r2SCAN predicts that AlCo3Si5(110) surface [C2/c, no. 15] (9.7 Å film) has a mean distance to the nearest neighbour of 2.269 Å, a distance between the film's outermost nuclei of 8.541 Å and a shortest distance between two atoms of 2.216 Å.